added K atom in a-TiSi2O6, Fermi level in the centre of the gap / PBEsol on r²SCAN geometries (remark: not checked against measurements; a learned potential made the glass) / energetically favored charge state: 1 e
added Rh atom in a-Al2O3, Fermi level in the centre of the gap / PBEsol on r²SCAN geometries (remark: not checked against measurements; a learned potential made the glass; this method may prefer other sites) / energetically favored charge state: 1 e
carborundum [#186], fluorine interstitial at the 90-degree C-core basal-plane Shockley partial, 4H polytype, Burgers vector 1/3⟨1-100⟩, line along ⟨11-20⟩, glide plane (0001), core structure: glide set, with the single-period reconstruction, one defect per 12.3 Å of line / HSE06 on r²SCAN geometries (remark: not checked against measurements) / most stable charge state at the dislocation core with the Fermi level at mid-gap: 2 e / equilibrium charge state q in the bulk for EF = E_VBM + Eg/2: -1 e / core-site defect level (+3/+2) above bulk Ev: 1.14 eV / core-site defect level (+2/+1) above bulk Ev: 1.69 eV / core-site defect level (+1/-1) above bulk Ev: 2.02 eV / (+1/-1) transition level above the bulk valence band maximum for the defect in bulk material: 0.96 eV
added Cu atom in a-TiSi2O6, Fermi level in the centre of the gap / r²SCAN+rVV10 on r²SCAN geometries (remark: not checked against measurements; a learned potential made the glass) / energetically favored charge state: 1 e